Simulation summary

Formula  Symmetry  System  Method  Remark  Result  expt.
TaAgCo2  P4/mmm  on the lattice of TaAgAl2  DFT (PBEsol)  -  in-plane ρ0 × λ (⊥ c) 6.454 10⁻¹⁶ Ω m²; ρ0λ along c 12.99 10⁻¹⁶ Ω m²  -
BaPdIn  P-6m2  -  r2SCAN+rVV10  -  calculated E_gap 0.0 eV  -
Rb2SeI4  I4/mmm  -  hybrid DFT (HSE06)  -  ΔEf -1.0 eV per atom  -
Sr2GeO4  I4/mmm  +1% biaxial strain in the (001) plane  PET-MAD-S 1.6 (machine-learned potential)  -  mean κ_lat (T = 300 K) 8.127 W m⁻¹ K⁻¹; κL perpendicular to c at 300 K 8.586 W m⁻¹ K⁻¹; c-axis lattice thermal conductivity at 300 K 7.208 W m⁻¹ K⁻¹; mean phonon thermal conductivity κph at 300 K, excluding phonon-isotope scattering 8.171 W m⁻¹ K⁻¹  -
Mg2Zr2Al  I4/mmm  -  r2SCAN+rVV10+SOC  -  calculated E_gap 0.0 eV  -
LaOs2Al2B  P4/mmm  -  DFT (PBEsol)  -  bulk resistivity at room temperature 32 uOhm cm  -
LaYPtPd  Amm2  -  PET-MAD-S 1.6 (machine-learned potential)  -  G_VRH 21.89 GPa; polycrystalline Young's modulus (Hill) 59.61 GPa; Poisson's ratio (Voigt–Reuss–Hill average) 0.361; polycrystalline longitudinal sound velocity 3.296 km/s; polycrystalline transverse sound velocity 1.535 km/s; θD from elastic constants 179.3 K  -
Cu3Zn  I4/mmm  -  vdW-DF-C09  -  D(E) averaged from about 0.2 eV below to about 0.2 eV above EF 0.280 states/eV per atom; mean Fermi speed 11.62 10⁵ m/s  -
TaIrCuAl  F-43m  -  DFT (r2SCAN)  -  ΔEf -0.6 eV per atom  -
K2GaH5  P4/mmm  -  DFT (r2SCAN)  -  ΔEf -0.2 eV per atom  -
PdAgO2  Pmmm  -1% biaxial strain in the (001) plane  MACE-MPA-0 (machine-learned potential)  -  E_strain 1.171 meV atom⁻¹; average in-plane normal stress (+ tensile, − compressive) -1.317 GPa  -
Heusler MnCo2Ge  -  +1.6% uniaxial strain along [111]  LAK  -  D(E) averaged from about 0.2 eV below to about 0.2 eV above EF 0.374 states/eV per atom; mean Fermi speed 5.125 10⁵ m/s; degree of spin polarisation around EF 35.07 %; largest local spin magnetic moment μ_spin 3.312 μB  unstrained MnCo2Ge (L21, Fm-3m): ordered moment 3.6 μB (for Mn)
Ba4SiGeS4Se4  Pm  +1.5% uniaxial strain along [010]  DFT (PBEsol)  -  E_strain 1.067 meV atom⁻¹; σ_uniaxial (tensile > 0) 0.794 GPa  -
MgPb2S2Se  I4/mmm  -  MGGAC  -  onset energy of strong light absorption (abs. coeff. 10/μm) 2.568 eV; reflectance at 589 nm 30.69 %; RI at 589 nm 3.465; extinction coefficient k at 589 nm 0.243; RI at 193 nm 1.705; extinction coefficient k at 193 nm 1.793  -
GaAlS2Se  Cm  +0.5% biaxial strain in the (100) plane  rVV10  -  average volume per atom 24 Å³ per atom  -
TiSi4C5  I-4  -  DFT (PBEsol)  -  bulk modulus B0 207 GPa  -
Mg2SiTe2Se2  Fmm2  -  vdW-DF  -  average volume per atom 33 Å³ per atom  -
LiTaIrAl  F-43m  -  DFT (r2SCAN)  -  ΔEf -0.7 eV per atom  -
RbLi2Sb  Amm2  -  hybrid DFT (HSE06)  -  ΔEf -0.6 eV per atom  -
Zr2ZnGa  P4/mmm  -  DFT (r2SCAN)  -  ΔEf -0.4 eV per atom  -
K2AuAgS2  C2/m  -  DFT (PBEsol)  -  wavenumber of the lowest-lying optical phonon at the Brillouin zone centre (negative if imaginary) 22.49 1/cm; mean high-frequency relative permittivity 4.857; static refractive index n(0) averaged over directions 2.204  -
Cu2CdSiSe3Te  Cm  -  PET-OMat-S (machine-learned potential)  -  bulk modulus B0 56 GPa  -
Ca2BN2H  R-3m  -  DFT (r2SCAN)  -  ΔEf -1.2 eV per atom  -
ScPt2  I4/mmm  -  DFT (PBEsol)  -  average volume per atom 17 Å³ per atom  -
Ti3Cu4Sn2  P-62m  -  vdW-DF3-opt1  -  D(E) averaged from about 0.2 eV below to about 0.2 eV above EF 0.578 states/eV per atom  -
CoNiB2  Amm2  -  DFT (r2SCAN)  -  a-axis lattice constant 2.970 Å; b-axis lattice constant 2.897 Å; lattice parameter c 7.206 Å; volumetric mass density 7.457 g/cm^3; mean nearest-neighbour distance 1.929 Å  -
CsHF  C2/m  -  DD-RSH-CAM  -  calculated E_gap 11.0 eV  -
Al5P2As3  I-4m2  -1% biaxial strain in the (110) plane  PET-MAD-S 1.6 (machine-learned potential)  -  average volume per atom 22 Å³ per atom  -
Rb2CaSnO4  P2/m  -  mBEEF  doubtful  orientationally averaged effective hole mass (harmonic average) 1.509 m_0  -
CuIn2AsSe2  I-4m2  -1.5% biaxial strain in the (001) plane  DFT (r2SCAN)  -  average volume per atom 26 Å³ per atom  -
ScTa3Zr2  P-62m  -  SevenNet-l3i5 (machine-learned potential)  -  bulk modulus B0 137 GPa  -
Al5P2AsSb2  R3m  -2% biaxial strain in the (0001) plane  DFT (PBEsol)  -  wavenumber of the lowest-lying optical phonon at the Brillouin zone centre (negative if imaginary) 37.33 1/cm  -